{"compound": "single W adatom on Al(111) with 0.25 ML Si substituted into the top layer", "method": "RPBE", "remark": "not checked against measurements; the adatom is metastable, as it's lower once it enters or rearranges the surface; it may sink or react before it hops; the added element's arrangement is assumed", "hopping barrier along the easiest diffusion direction [eV]": 1.189, "E_exch, barrier for swapping with a top-layer atom [eV]": 0.076}
{"compound": "C at the Σ5 (001) twist grain boundary in bcc W", "system": "interstitial, 1.0 solute atoms per nm²", "method": "r²SCAN + Landauer transport", "remark": "this method missed its lab check on pure metals' clean boundaries; may not be converged", "solute contribution to the specific grain boundary resistance [fΩ m²]": -0.26, "specific resistance (resistance × area) [fΩ m²]": 1.75, "R̄ [%]": 60.8, "areal Landauer conductance [×10¹⁵ S/m²]": 0.3469}
{"compound": "a single P adatom on monolayer MoSe2", "method": "r²SCAN+rVV10", "remark": "this method missed its lab check on barriers", "hopping barrier along the easiest diffusion direction [eV]": 0.490}
{"compound": "wurtzite beryllium monoxide", "system": "boron dopant on a beryllium site (B_Be), charge +1, C3v symmetry, atom: the defect's B, with 4 O as neighbours", "method": "r2SCAN", "largest wavenumber from the one-atom partial Hessian (rest of the lattice frozen) [cm^-1]": 837, "ν̃_E (intermediate-stiffness axis, all other atoms fixed) [cm^-1]": 837, "Einstein wavenumber along the softest principal axis (all other atoms fixed) [cm^-1]": 822}
{"compound": "O diffusion along the coincidence-site-lattice interface between Mo(110) and Ru(0001)", "system": "15:16 interface supercell, azimuthal rotation 24.7°, misfit strain of 3% and 0.9% taken up by Ru", "method": "r2SCAN", "remark": "this method missed its lab check; an idealized interface; the path in the bulk is nearly flat, and its top is unsure", "minimum activation energy over directions, referenced to bulk diffusion [eV]": 0.81, "activation energy in the easiest direction minus the bulk value, plus the segregation energy [eV]": -0.26}
{"compound": "2H-tungsten(IV) selenide", "system": "hydrogen-vacancy pair (Hᵢ–V_W), 2H phase, at the experimental lattice parameters, q = +1", "method": "r2SCAN", "remark": "such values missed their lab check, which had only other elements; the ground state's spin is unsure", "initial-state W 4f BE shift vs. the perfect crystal (avg. of 2 atoms, 3.9 Å from defect center) [eV]": 0.51, "initial-state Se 3d BE shift vs. the perfect crystal (avg. of 2 atoms, 4.1 Å from defect center) [eV]": 0.19, "ΔEB(Se 3d) w.r.t. perfect bulk (initial-state approx., 1 atom, 4.3 Å from defect center) [eV]": -0.33, "ΔEB(Se 3d) w.r.t. perfect bulk (initial-state approx., 1 atom, 4.4 Å from defect center) [eV]": -0.39, "initial-state W 4f BE shift vs. the perfect crystal (avg. of 2 atoms, 4.9 Å from defect center) [eV]": 0.50}
{"compound": "β-trisilicon tetranitride", "system": "iridium in an interstitial position (Irᵢ), charge +2, spin 1/2, about Ci symmetry, nucleus: Ir with 6 N at 2.26 to 2.54 Å, part of the defect and with the most spin", "method": "DD-PBE0 on HSE06 geometries", "remark": "transition-metal guests' couplings missed their lab check; the orbital term is left out, and may be large; the isotropic part lacks core polarization", "anisotropic ¹⁹³Ir hyperfine constant b (A∥ = a + 2b) [MHz]": 16.2}
{"compound": "argutite (germanium(IV) oxide)", "system": "copper dopant on a germanium site (Cu_Ge), charge +1, spin 2, about C2v symmetry, nucleus: O with 3 Ge at 1.86 to 1.93 Å, 4.45 Å from the atom with the most spin, mean of 4 alike", "method": "r²SCAN on HSE06 geometries", "remark": "not a gapped ground state in this method", "¹⁷O quadrupolar coupling constant CQ [MHz]": 7.08, "N↑ − N↓ in the atom's Voronoi cell [electrons]": 0.043}
{"compound": "Ga₂O₃ in the amorphous phase", "system": "O atom (bonded to 3 Ga at 1.84 to 1.94 Å) (the 2nd highest in coupling of 3 such), quenched structure 5, no defects", "method": "LAK on r²SCAN geometries", "remark": "such values missed their lab check; a learned potential made the glass", "¹⁷O C_Q [MHz]": 3.94}
{"compound": "NH₂/H-terminated Si(100)-(2×1) (one of each per dimer, all NH₂ on one side of the row)", "system": "etch step (*Si)2(*SiH)Si(NH2) + HF(g) + HF(g) → (*Si)2(*SiH)SiF + HF(g) + NH3(g) (HF replacing NH2, with a second HF as the proton's relay), 1.18 nm² supercell", "method": "RPBE//r²SCAN+rVV10", "remark": "r2SCAN+rVV10 missed its lab check on barriers; a higher saddle may lie on the way; the saddle covers only a later part of the step", "activation energy from the adsorbed state [eV]": 0.42, "transition-state energy relative to the separated reactants [eV]": -0.52, "overall Ea (max. rise from any state to a later one, incl. desorption) [eV]": 0.42}
{"compound": "a-InGaZnO (In:Ga:Zn = 1:4:1)", "system": "Ga atom (with a share of the trapped electrons; neighbours O at 1.92, 1.96 and 1.98 Å; nearest metal In at 2.78 Å; 1.61 Å from the defect) at an O vacancy (charge 0; the missing O was bonded to 3 In and 1 Ga; nearest metals Ga at 1.6 Å, In at 1.8 Å, In at 2.6 Å, In at 2.7 Å and Ga at 3.2 Å)", "method": "HSE06 on r²SCAN geometries", "remark": "such values missed their lab check; a learned potential made the glass", "C_Q (e²qQ/h) of ⁷¹Ga [MHz]": -20.6, "asymmetry ηQ of the quadrupole coupling tensor": 0.35}
{"compound": "Zn diffusion along the [11̄00] symmetric tilt boundary with a (112̄1) boundary plane in hcp Ru", "method": "PBEsol", "remark": "the same calculation in r2SCAN missed its lab check", "substitutional Zn energy relative to the most stable Zn site there [eV]": 0.00, "ΔE(Zn_Ru–V_Ru) vs. the lowest-energy Zn configuration there [eV]": 1.95}
{"compound": "a-InGaZnO (In:Ga:Zn = 4:1:1)", "system": "In atom (bonded to 6 O and 1 H; to 6 O without the defect; 2.35 Å from the defect) at interstitial H (charge -1; as H on metal; nearest metals Zn at 1.6 Å, In at 2.4 Å, Ga at 2.9 Å, In at 3.0 Å and In at 3.0 Å)", "method": "r2SCAN", "remark": "such values missed their lab check, which had only other elements; a learned potential made the glass; usually not the lowest form at this charge", "QCC C_Q for In-115 [MHz]": 261, "asymmetry ηQ of the quadrupole coupling tensor": 0.35}
{"compound": "fluorinated w-ZnO(101̄0), 11.9 F nm⁻²", "system": "surface O atom (bonded to H and 2 Zn; 1.9 Å below the adsorbate-free surface's top heavy atom) beside reacted hexafluoroacetylacetone (enol) (split into C5HF6O2 (on Zn) and H (on O)), θ = 0.75 nm⁻²", "method": "HSE06 ΔSCF on r²SCAN+rVV10 geometries", "remark": "its lab check passed, but had no case like this; the surface is metastable, as it has a lower form; other products may be lower", "O 1s binding energy (referenced to the vacuum level of the adsorbate-free surface, calibrated to one measured line) [eV]": 538.88, "O 1s CLS relative to the substrate component [eV]": 1.63}
{"compound": "(0001) facet of LaF₃", "system": "reaction La(dmae)3* → La vacancy + La(dmae)3(g) (dmae = 2-dimethylaminoethoxide) at a top La atom (originally bonded to 9 F), surface unit cell of 1.33 nm²", "method": "r²SCAN+rVV10", "remark": "not checked against measurements; a state may be metastable; crowded by its periodic images", "desorption energy of the etching product [eV]": 6.82}
{"compound": "elementary step SiBr₂N(CH₃)₂* + * → SiBrN(CH₃)₂* + Br* on Mo₅Si₃(110) with Si termination", "method": "rev-vdW-DF2", "remark": "not checked against measurements", "surface reaction energy ΔE, each adsorbate in its own cell [eV]": -0.70}
{"compound": "indium monophosphide", "space_group": "P6₃mc", "system": "B4 structure, tensile axis ∥ [21̄1̄0], uniaxial stress state", "method": "r2SCAN", "true stress σ at a tensile strain of 15% [GPa]": 9.49, "true stress σ at a tensile strain of 17.5% [GPa]": 10.2, "true stress σ at a tensile strain of 20% [GPa]": 10.7, "true stress σ at a tensile strain of 22.5% [GPa]": 11.1, "true stress σ at a tensile strain of 25% [GPa]": 11.3, "true stress σ at a tensile strain of 27.5% [GPa]": 11.3}
{"compound": "wurtzite ZnO with Ce on 4.17% of the cation sites and compensating vacancies on 4.17% of the cation sites", "system": "stress-free, one quasi-random Zn44Ce2O48 cell, lowest unconstrained path found for polarization reversal in 48 formula units", "method": "PBEsol", "remark": "not checked against measurements", "switching barrier Eb [meV per formula unit]": 53.1}
{"compound": "three-Si-backbonded C dangling bond plus NH₂ near the interface between SiO₂ and the polar faces of 4H-SiC", "system": "d = 1.0 Å into 4H-SiC, interface 2: SiO₂/C-face 4H-SiC(0001̄)", "method": "HSE06", "remark": "one site in one model; one charge is only metastable; a lower structure may be missing; the defect moves or rebonds away from this site; its depth differs with its charge; this method missed its lab check", "(+2/+1) charge transition level above the VBM of 4H-SiC [eV]": -0.40}
{"compound": "clean Pd(111) surface", "system": "O atom (bonded to Mo, and to Pd of the surface) of intact adsorbed MoO2Cl2, θ = 0.95 nm⁻²", "method": "r²SCAN ΔSCF on r²SCAN+rVV10 geometries", "remark": "its lab check passed, but had no case like this; at best metastable, as a reacted form is lower", "O 1s binding energy (referenced to the Fermi level, calibrated to one measured line) [eV]": 529.81}
{"compound": "free-standing (101) slab of tetragonal (P42/nmc) ZrO₂ with 6 cation layers", "system": "indexed on a 3.6 × 3.6 × 5.2 Å cell, bare, doped with 1 Al for Zr and 1 F for O per 45 Å² cell, dopants in the middle layers", "method": "LDA on r²SCAN+rVV10 geometries", "remark": "not checked against measurements", "solution energy per aluminum atom, corundum and HF in, monoclinic ZrO₂ and H₂O out [eV per Al]": 0.270, "absolute change on doping in the vacuum-level difference between the two faces [eV]": 0.04}
{"compound": "bare NiAl(110)", "system": "Pt atom (in a molecule with no bond to the surface; bonded to 8 C) of intact adsorbed Pt(MeCp)Me3, coverage 1.08 per nm²", "method": "r²SCAN+rVV10", "minimum bond distance r_min(Pt–C) [Å]": 2.05, "largest bonded Pt–C distance [Å]": 2.36, "height h above the top non-H atom of the adsorbate-free slab [Å]": 5.2}
{"compound": "SiO₂/GaN stack with interfaces on the polar GaN faces", "system": "Si atom (bonded to 3 O at 1.57 to 1.67 Å and 1 N at 1.80 Å; 2.1 Å from the defect's centre; 1.1 Å into the amorphous SiO2 from the interface at the N face (000-1) of GaN) at an O vacancy (charge +2; 1.3 Å into the amorphous SiO2 from the interface at the N face (000-1) of GaN) in a stack", "method": "PBEsol ΔSCF on HSE06 geometries", "remark": "atoms' shifts narrowly missed their lab check; one small model of the interface; includes a wider rearrangement of the stack; the frozen core made Si's shifts 12% too large in test molecules", "Si 2p core-level shift (CLS) referenced to the same atom in the defect-free cell [eV]": 1.26, "ΔEB^initial(Si 2p) vs. the same atom without the defect [eV]": 1.34, "screening part of the defect-induced Si 2p core-level shift (same atom, with vs. without the defect) [eV]": -0.08}
{"compound": "Ga at the Σ13 (320)[001] symmetric tilt grain boundary in fcc Cu", "system": "one solute atom per 0.69 nm²", "method": "r2SCAN", "remark": "only its sign was checked against measurements", "Δ(2γ_int) per solute atom in the Rice-Wang model, solute in the as-cleaved position (negative = embrittling) [eV]": -0.25, "ΔW_sep (solute at its as-cleaved surface site) [J m⁻²]": -0.06}